Formula & Space group & Case & Functional & Remark & Result \\
\hline
bare Mo(110) & - & TaCl5 adsorbed on a full inhibitor layer of (dimethylamino)trimethylsilane (bound by SiMe3(NMe2) → SiC5H14N* + ½ H2; 2.0 per nm²), less one molecule per cell,, 1.54 nm² cell & transition-state theory on rev-vdW-DF2//r2SCAN+rVV10 & not checked against measurements; with estimated vibrations & Arrhenius activation energy of molecular desorption (400 °C) 4.34 eV; log10 of the rate constant of molecular desorption in s⁻¹ (250 °C) -24.2; log10 of the rate constant of molecular desorption in s⁻¹ (400 °C) -14.9; log10 of the rate constant of molecular desorption in s⁻¹ (550 °C) -9.0 \\
clean C54-TiSi$_2$(001) & - & MoO2Cl2 adsorbed on a full inhibitor layer of butanal (bound by butanal → C4H7O* + H*; 3.8 per nm²), A = 1.57 nm² per cell & transition-state theory on rev-vdW-DF2//r2SCAN+rVV10 & not checked against measurements; other bonds change too; the reference layer relaxed to a lower form; the slab has a lower form; with estimated vibrations & Arrhenius activation energy of molecular desorption (400 °C) 1.65 eV; log10 of the rate constant of molecular desorption in s⁻¹ (250 °C) 2.0; log10 of the rate constant of molecular desorption in s⁻¹ (400 °C) 5.6; log10 of the rate constant of molecular desorption in s⁻¹ (550 °C) 7.8 \\
gas-phase dissociative electron attachment e⁻ + TeMe(SMe) → Te(SMe) + CH3⁻ & - & - & ωB97M-V//ωB97X-D3(BJ) & not checked against measurements & thermochemical threshold energy at 0 K 2.09 eV \\
Cu & Fm-3m & interstitial B at the coherent twin boundary on (111) & PBEsol on r2SCAN geometries & not checked against measurements & segregation energy (on the lowest site in the fault, negative if bound) -0.072 eV \\
amorphous In-Ga-Zn oxide (In:Ga:Zn = 1:3:6) & - & O atom (bonded to 2 Ga and 1 Zn at 1.81 to 1.99 Å), defect-free, quenched sample 4 & LAK on r2SCAN geometries & such values missed their lab check; a learned potential made the glass & quadrupole coupling C_Q of ¹⁷O 4.82 MHz \\
β-Si3N4(0001) with 6.0 OH and 6.0 NH per nm², carrying the product of O-H* + Ru(EtCp)2 → O-Ru(EtCp)* + EtCpH & - & reaction Ru(EtCp)* + H2 → RuH(EtCp)* + H* (with that H on an atom that held the fragment), 1.50 nm² cell & ωB97M-V//r2SCAN+rVV10 & not checked against measurements; includes a rearrangement of the surface; the slab has a lower form & activation barrier (from the adsorbed state) 1.02 eV \\
TaCl$_5$(ads) on dehydrated amorphous SiO$_2$, 1.4 free OH per 100 Å², strained Si exposed & - & coverage 0.69 per nm², reacted: its Ta on 1 O, 1 of its Cl on 1 Si, inserted into a surface bond, and in the surface 1 Si-O bond opened & r2SCAN+rVV10 & this method missed its lab check; one small patch, and a learned potential made the glass; the surface is metastable, as it has a lower form; other products may be lower & reactive adsorption energy from the gas (negative if exothermic) -2.09 eV \\
gaseous GaBr3 & - & - & rev-vdW-DF2//r2SCAN+rVV10 & only r2SCAN+rVV10 has a lab check's verdict & dimerisation energy (per dimer, negative if bound) -0.80 eV \\
amorphous form of InGaZnO$_4$ & - & O atom (neighbours Ga at 1.84 Å (which has 4 O), In at 2.17 Å (6 O), In at 2.22 Å (6 O), In at 2.59 Å (6 O); 3.96 Å from the defect) at an O vacancy holding one H (charge +1; as H on metal; the missing O was bonded to 2 Ga and 1 Zn; nearest metals Zn at 2.2 Å, Ga at 2.2 Å, Ga at 2.4 Å, Zn at 2.8 Å and Ga at 3.2 Å) & HSE06 on r2SCAN geometries & such values missed their lab check; a learned potential made the glass & quadrupole coupling C_Q of ¹⁷O 4.59 MHz; field-gradient asymmetry η 0.08 \\
Ag_3 on F-terminated TiN(111), F filling every site of the next N layer & - & unreacted on the surface & r2SCAN+rVV10 & this method missed its lab check; an idealized termination & energy of the heaped or upright form less the flat-lying form -0.07 eV \\
HfSiO4 & I41/amd & Al on Si's site, charge 0, spin 1/2, about Cs symmetry, nucleus: Al with 4 O at 1.70 to 1.82 Å, part of the defect, 1.82 Å from the atom with the most spin & r2SCAN on HSE06 geometries & a lower, rearranged state exists; the isotropic part lacks core polarization & isotropic ²⁷Al hyperfine coupling a -22.9 MHz; axial ²⁷Al hyperfine coupling b (A∥ = a + 2b) 1.08 MHz \\
Ge (Fd-3m) doped with 1.56 at.% substitutional B (6.8×10²⁰ cm⁻³) & - & periodically repeated neutral dopants, lattice constants fixed at the undoped r2SCAN values, no SOC, L-point conduction band edge & HSE06 on r2SCAN geometries & not checked against measurements & number of free holes per dopant 1 \\